[TASK] interstitial H near the interface of amorphous Al2O3 on amorphous SiO2, 4.7 Å into the amorphous SiO2 from interface 1, bonded to 1 O at charge +1, bonded to 1 Si at charge -1 (remark: one site in one model; a metastable level in HSE06; the H stays a proton, with its electrons on the stack's own atoms; not converged with the cell's size; the same calculation in HSE06 missed its lab check): ε(0/-1) − E_VBM, a-Al₂O₃ = 3.15 eV